{"formula": "hydrogenated amorphous silicon carbide (SiC:H) with 42% H (modelled as Si40C44H60)", "case": "reaction Si-H + HBr → Si-Br + H2 of one molecule with one Si-H bond, at one 1.48 Å bond picked as typical, with the attacked Si bonded to 1 H and 3 C, and the leaving H to 1 Si, at the transition state", "xc": "r²SCAN+rVV10", "remark": "the glass is a bond-switching model", "imaginary normal-mode frequency with the remainder of the glass matrix immobilized [cm⁻¹]": 251, "Si–H distance (attacked atom to leaving atom) [angstrom]": 1.76, "separation between the Si under attack and the incoming molecule's Br [angstrom]": 3.08, "distance between the Br of the molecule and the transferred H [angstrom]": 1.98, "d(H_leaving–H_transferred) [angstrom]": 0.81}
{"formula": "SiO₂ glass with six Si atoms per OH group (represented by Si₃₆O₇₅H₆)", "case": "reaction Si-OH + CH3OH → Si-OCH3 + H2O of one molecule with one Si-OH bond, at one 1.61 Å bond picked for a low transition state, with the attacked Si bonded to 4 O, and the leaving O to 1 H and 1 Si at an angle of 120° to the bond, at the transition state", "xc": "r²SCAN+rVV10", "remark": "the glass is a bond-switching model", "imaginary normal-mode frequency with the remainder of the glass matrix immobilized [cm⁻¹]": 833, "Si–O distance (attacked atom to leaving atom) [angstrom]": 1.93, "separation between the Si under attack and the incoming molecule's O [angstrom]": 1.74, "distance between the O of the molecule and the transferred H [angstrom]": 1.13, "O(leaving)–H(transferred) distance [angstrom]": 1.31}
{"formula": "La₂Si₂O₇ in the amorphous state", "case": "reaction La-O + H2 → La-H + H-O of one molecule with one La-O bond, representative La–O bond of 2.64 Å, attacked La 8-coordinated by O, leaving O bonded to 1 Si and 3 La at 94°, 98° and 113° to the bond, transition state", "xc": "r²SCAN+rVV10", "remark": "a learned potential made the glass; other bonds change too; the attacked bond doesn't fully break", "imaginary normal-mode frequency with the remainder of the glass matrix immobilized [cm⁻¹]": 172, "La–O distance (attacked atom to leaving atom) [angstrom]": 2.75, "La···H separation of the attacked centre and the guest molecule's attacking atom [angstrom]": 2.37, "distance between the molecule's attacking and transferred hydrogen atoms [angstrom]": 2.06, "O(leaving)–H(transferred) distance [angstrom]": 0.98}
{"formula": "Nb₂O₅ in the amorphous state", "case": "reaction Nb-O + NH3 → Nb-NH2 + H-O of one molecule with one Nb-O bond, at the saddle point for breaking a typical 2 Å bond between the Nb under attack (6 O neighbors) and the leaving O (2 Nb neighbors, bond angle 148°)", "xc": "r²SCAN+rVV10", "remark": "a learned potential made the glass; other bonds change too; the attacked bond doesn't fully break", "imaginary normal-mode frequency with the remainder of the glass matrix immobilized [cm⁻¹]": 1095, "Nb–O distance (attacked atom to leaving atom) [angstrom]": 2.23, "separation between the Nb under attack and the incoming molecule's N [angstrom]": 2.41, "distance between the N of the molecule and the transferred H [angstrom]": 1.32, "O(leaving)–H(transferred) distance [angstrom]": 1.21}